PET-OMat-S (machine-learned potential) gives the (112̄0) face of CoNi [R3̄m, no. 166] (thickness t = 6.1 Å) a surface energy σ of 2.4 J m⁻².
PBEsol predicts that MgCo₂ [P6₃/mmc, no. 194] has a formation energy per atom of 0.0 eV atom⁻¹.
AM05 gives the neutral Ga vacancy in ordered In₀.₅Ga₀.₅P₀.₅As₀.₅ [R3m, no. 160] (28 atoms per supercell) a theoretical largest eigenvalue gap in the neighborhood of the Fermi level of 0.491 eV and a theoretical gap between the highest occupied and lowest unoccupied levels of 0.000 eV.
PBEsol gives a neutral Co-on-Hf antisite defect in HfCoNiSi₂ [C2/m, no. 12] (30 atoms per supercell) an electronic DOS in a window of about ±0.4 eV centered on the Fermi energy of 0.656 states/eV per atom, a spin polarization around the Fermi energy of -3.34 %, a net spin magnetisation per cell of 0.588 μ_B and a highest spin magnetic moment among all atomic sites of 0.559 μ_B.
r²SCAN+rVV10 gives LiGaTe₂ [P4̄m2, no. 115] a theoretical energy gap of 1.0 eV. In the lab, LiGaTe2 (chalcopyrite, I-42d) shows a band gap of 2.41 eV (single crystal, 298 K).
PBE predicts that the (100) face of TaV [Cmmm, no. 65] (thickness t = 6.4 Å) has a surface energy σ of 2.6 J m⁻².
MACE-MPA-0+D3(BJ) (machine-learned potential) gives Mg₂TiSnO₆ [R3, no. 146] a VRH shear modulus G of 79.00 GPa, a polycrystalline Young's modulus (Hill) of 203.4 GPa, an elastic stiffness coefficient c11 of 298.0 GPa, an elastic stiffness coefficient c12 of 130.4 GPa, an elastic stiffness coefficient c13 of 89.81 GPa and an elastic stiffness coefficient c33 of 235.6 GPa.
MACE-MPA-0 (machine-learned potential) predicts that IrPtRh₂Ni₂Al₆ [I4mm, no. 107] has an average volume per atom of 13 Å³/atom.
PBE+U gives VCr2AlO6 [R3] (remark: not the ground state; doubtful) a theoretical largest eigenvalue gap in the neighborhood of the Fermi level of 2.084 eV.
rev-vdW-DF2 gives the (001) face of HfTa₂C₃ [Cmcm, no. 63] (thickness t = 6.7 Å) (remark: doubtful: it includes the strain energy of another functional's geometry) a surface energy σ of 2.0 J m⁻².
PBE predicts that GaBP2 [R3m] (under +1% of biaxial strain in the (0001) plane ({111} on the underlying cubic axes)) has a unit cell dimension a of 3.581 Å and a unit cell dimension c of 17.68 Å.
r²SCAN gives HfTiV2O8 [P1] (remark: doubtful: it includes the strain energy of another functional's geometry) an energy relative to the composition-weighted average of TiVO₄ and HfVO₄ in their Pc forms of -5.482 meV atom⁻¹.
WC predicts that the (010) face of Ta₂O₅ [Cmmm, no. 65] (thickness t = 6.6 Å) has a theoretical energy gap of 1.8 eV. Measurements on bulk Ta2O5 (phase not stated) find a band gap of 4.0 eV.
revTPSS predicts that NiZnS4 [P21/c] has an electronic DOS in a window of about ±0.4 eV centered on the Fermi energy of 0.483 states/eV per atom.
PBEsol gives Cd on the Zn site in ZnIn₂ [I4/mcm, no. 140] (25% Cd doping) (remark: doubtful: the k-mesh, or the interpolation on it, may be too coarse) a unit cell dimension a of 6.910 Å, a unit cell dimension c of 5.595 Å and an average nearest-neighbor distance at the 2-coordinate dopant site of 2.797 Å.
Stillinger-Weber (force field) predicts that CdHgZnTe₃ [Imm2, no. 44] has a VRH shear modulus G of 17.78 GPa and a polycrystalline Young's modulus (Hill) of 47.23 GPa.